Computed values

YLuGe₂O₇ (C2) | mBEEF (remark: doubtful: the cell and its end members may not have kept one structure) | energy of mixing from Lu2Ge2O7 and Y2Ge2O7 in the C2/m structure -2.419 meV/atom